First-principles data

We ran LAK on r2SCAN geometries on an O atom (bonded to 2 In and 2 Zn at 1.97 to 2.20 Å) (the lower in coupling of 2 such) in amorphous indium-zinc oxide (1:2 In:Zn) (defect-free, quenched sample 1) (remark: such values missed their lab check; a learned potential made the glass) and found that its quadrupole coupling C_Q of ¹⁷O is 1.12 MHz.
We ran HSE06 on r2SCAN geometries on a Ga atom (bonded to 5 O at 1.89 to 2.24 Å) in amorphous In-Ga oxide (In:Ga = 3:1) (defect-free, quenched sample 2) (remark: such values missed their lab check; a learned potential made the glass) and found that its quadrupole coupling C_Q of ⁷¹Ga is -15.0 MHz.
When the initial uptake of bis(ethylcyclopentadienyl)ruthenium after the inhibitor benzenethiol (100 Pa; a layer with a one-molecule gap in each cell wherever it stays) on clean Ru(0001) vs. methylated amorphous SiO2 as a proxy for SiOCH, with Si-CH3 and OH densities of 2.8 and 1.4 nm⁻² (precursor at 10 Pa) is calculated with transition-state theory on rev-vdW-DF2//r2SCAN+rVV10 (no better than guessing on published processes) (remark: this method missed its lab check on sticking probabilities; first steps on ideal surfaces, not a film's selectivity; one patch of a glass that a learned potential made; the slab may have a lower form; this approach missed its lab check on selectivity; uptake on Ru(0001) may be too high; uptake on SiOCH may be too high), the log10 of the uptake rate on Ru(0001) over that on SiOCH (350 °C) is 13.1.
We ran B2GP-PLYP-D3(BJ)//ωB97X-D3(BJ) on the gas-phase ion-pair formation e⁻ + SnHEt2 → SnEt2⁺ + H⁻ + e⁻ (remark: not checked against measurements) and found that its thermochemical threshold energy at 0 K is 8.72 eV.